## B20 ruthenium monosilicide, (0 0 1) surface plane, 9.4 Å thick film
HSEsol results
remark: doubtful: the k-mesh, or the interpolation on it, may be too coarse
E_vac − EF: 4.89 eV

## Sr₄As₂O, slab model of the (100) surface, around 7 Å in thickness, indices relative to the ordered structure's axes
DFT-LDA results
E_vac − EF: 3.17 eV

## tetragonal VTiC₂ (P4/mmm), (1 1 0) surface plane, 16.8 Å thick film
DFT-LDA results
E_vac − EF: 4.44 eV

## CrB-type CaSi (Cmcm), (001) surface, 5.8 Å film
GGA-PBEsol results
E_vac − EF: 3.51 eV